Computed values

According to r²SCAN+rVV10, MgCd5As4 (Pbca) has a shear modulus of 22 GPa and a modulus of elasticity in tension of 58 GPa.
According to r²SCAN+rVV10, InSbSe (P2/m, #10) has a shear modulus of 18 GPa and a modulus of elasticity in tension of 44 GPa.
At the r2SCAN level, MoTc4BeSi2 (I4/mcm) shows a shear modulus of 120 GPa and a modulus of elasticity in tension of 314 GPa.
According to r2SCAN, Cs2AgSbTe4 (Fddd, #70) has a shear modulus of 5 GPa and a modulus of elasticity in tension of 12 GPa.
According to r²SCAN+rVV10, NaAc3GeTe3 (Pm-3m) has a shear modulus of 28 GPa and a modulus of elasticity in tension of 70 GPa.
According to r²SCAN+rVV10, the mercury platinum oxide HgPtO2 (C2/m, #12) has a shear modulus of 24 GPa and a modulus of elasticity in tension of 66 GPa.
According to r2SCAN, chalcopyrite AgAlSe2 has a shear modulus of 18 GPa and a modulus of elasticity in tension of 48 GPa.
At the r2SCAN level, the palladium bromide PdBr2 (Pnnm, #58) shows a shear modulus of 6 GPa and a modulus of elasticity in tension of 15 GPa.